First-principles data

[r2SCAN+rVV10] slab model of the tetragonal Hf0.5Zr0.5O2 (110) surface (P42/nmc, free-standing, 5 cation layers), 3.6 x 3.6 x 5.2 Å reference cell for hkl, interleaved Hf and Zr planes, uncovered surfaces (remark: not checked against measurements; the film left that phase as it relaxed, and what it became depends on the search): excess stress per face along the cell's 5.06 Å edge (positive if tensile) = 1.01 N/m, excess stress per face perpendicular to the cell's 5.06 Å edge (positive if tensile) = 2.92 N/m, magnitude of the shear excess stress per face along the cell's 5.06 Å edge = 0.18 N/m
[rev-vdW-DF2//r2SCAN+rVV10] amorphous WO3 with 4.1 OH per nm² (a model of tungsten's native oxide), reaction Ru(EtCp)2 → C14H17Ru* + H* (by C-H scission; Ru(EtCp)2 = bis(ethylcyclopentadienyl)ruthenium), 1.46 nm² cell (remark: not checked against measurements; one patch of a glass that a learned potential made): reaction energy (from the separated reactants to the adsorbed products) = 0.34 eV
[PBEsol ΔSCF on r2SCAN+rVV10 geometries] bare rutile TiO2(110), surface O atom (bonded to 2 Ti, and to Hf of the adsorbate; level with the adsorbate-free surface's top heavy atom; one of 2 alike) beside the adsorbed product of the step HfCl4 → HfCl3* + Cl*, coverage 0.87 per nm² (remark: its lab check passed, but had no case like this; the product may have lower forms): core-level O 1s binding energy (from the vacuum level of the adsorbate-free surface, calibrated to one measured line) = 536.01 eV, core-level O 1s binding-energy shift (relative to the substrate's own line) = -0.11 eV
[ωB97M-V/SMD//B3LYP-D4] Si-H bond cleavage in Si(GeH3)2(SiH3)-H (SiGe cluster model) by aqueous OH⁻, 3 extra explicit H2O, [etchant] = 1 M, associative pathway (remark: this method missed its lab check): Gibbs energy of the reactant complex relative to the separated reactants (25 °C) = 33.1 kJ/mol, Gibbs energy of the first transition state relative to the separated reactants (Si-O forms, 25 °C) = 52.2 kJ/mol, Gibbs energy of the first intermediate relative to the separated reactants (adduct, 25 °C) = 25.0 kJ/mol, Gibbs energy of the second transition state relative to the separated reactants (Si-H breaks, 25 °C) = 79.0 kJ/mol, Gibbs energy of the second intermediate relative to the separated reactants (with the bond broken and a new group on the center, 25 °C) = 59.0 kJ/mol, Gibbs energy of the product complex relative to the separated reactants (25 °C) = -56.0 kJ/mol
[HSE06 hybrid DFT] GaN (gallium nitride), B(Ga)–N(i) pair, charge 0, spin 1/2, about Cs symmetry, nucleus: Ga with 4 N at 1.91 to 1.95 Å, 3.64 Å from the atom with the most spin, mean of 2 alike (remark: the isotropic part lacks core polarization): principal ⁶⁹Ga hyperfine value (smallest in size) = 11.2 MHz, principal ⁶⁹Ga hyperfine value (middle in size) = 11.3 MHz, principal ⁶⁹Ga hyperfine value (largest in size) = 14.5 MHz
[transition-state theory on optB88-vdW//r2SCAN+rVV10] Mo(110) (clean surface), reaction MoCl5 → MoCl4* + Cl* at a full inhibitor layer of (dimethylamino)trimethylsilane (bound by SiMe3(NMe2) → SiC5H14N* + ½ H2; 2.0 per nm²), less one molecule per cell,, 1.54 nm² supercell, gas pressure 10 Pa (remark: not checked against measurements; an upper limit; with estimated vibrations): log10 of the reaction probability per collision (400 °C) = 0.0
[LAK ΔSCF on r2SCAN geometries] low-density non-crystalline InGaZnO4 (mass density 5.53 g/cm³), O atom (neighbours Zn at 1.95 Å (which has 3 O), Zn at 1.95 Å (4 O), In at 2.08 Å (5 O); 3.38 Å from the defect) at an O vacancy (charge 0; the missing O was bonded to 1 In, 1 Ga and 2 Zn; nearest metals In at 1.9 Å, Zn at 2.0 Å, Zn at 2.2 Å, Ga at 2.3 Å and Zn at 3.6 Å) (remark: not checked against measurements; a learned potential made the glass): core-level O 1s binding-energy shift (relative to its element's mean in the defect-free film) = -0.92 eV
[DFT (PBEsol)] TiN (titanium nitride), Sb(Ti) defect (remark: not checked against measurements): isotropic principal value of the elastic dipole (positive if it expands the crystal) = 15.9 eV